intermetallic Nb$_{3}$V$_{3}$Fe$_{2}$ (R3m) by r2SCAN+rVV10 -> mean density of states in a window of roughly ±0.2 eV centred on E$_{F}$ 0.794 states/eV per atom